Calculated properties

| Compound | Case | Theory | Minimum S-Ti distance between adsorbate S and surface Ti [Å] | Minimum O-Ti distance between adsorbate O and surface Ti [Å] | Largest change in S–O bond distance upon adsorption [Å] |
|---|---|---|---|---|---|
| SO2 adsorbed on bare TiN(100) | coverage 0.86 per nm², intact | r2SCAN+rVV10 | 2.59 | 2.03 | 0.163 |